tetragonal Ta7Fe (I4/mmm) | r²SCAN | N(E) within ~0.2 eV of EF 0.849 states/eV per atom
CrRh (Pmma) | MS-B86bl | N(E) within ~0.2 eV of EF 1.010 states/eV per atom | average band velocity magnitude at EF 3.534 10⁵ m/s
tetragonal Sr2NiPt3Si4 (P-4m2) | r²SCAN | N(E) within ~0.2 eV of EF 0.463 states/eV per atom | GH 44.32 GPa | VRH Young's modulus 118.2 GPa | single-crystal elastic constant C11 182.8 GPa | single-crystal elastic constant C12 73.18 GPa | single-crystal elastic constant C13 97.22 GPa
tetragonal Cd4Sb2S (I4/mmm) | HSE06 | N(E) within ~0.2 eV of EF 0.263 states/eV per atom
hexagonal AuInO2 (P6_3/mmc) | optB88-vdW | N(E) within ~0.2 eV of EF 0.215 states/eV per atom
VMo5N3 (P3m1) | r²SCAN+SOC | N(E) within ~0.2 eV of EF 0.599 states/eV per atom
monoclinic FeAuSb4 (P2/m), +1.5% biaxial strain in the (001) plane | v2-sregTM | N(E) within ~0.2 eV of EF 0.519 states/eV per atom
SrCu6As2 (P4/mmm) | r²SCAN | N(E) within ~0.2 eV of EF 0.272 states/eV per atom